Computed values

Compound  Symmetry  System  Functional  Shortest Lu–Lu distance [Å]
Sr3Ca5LuAs6  C2/m  close pair  DFT (r2SCAN)  3.639